Computed values

## LaScSe₂ (P4/mmm, No. 123), lattice parameters set to YScSe₂ values
HISS+SOC results
near-Fermi-level density of states (DOS, window half-width ≈ 0.2 eV): 0.476 states/eV per atom
average band velocity magnitude at EF: 7.673 10⁵ m/s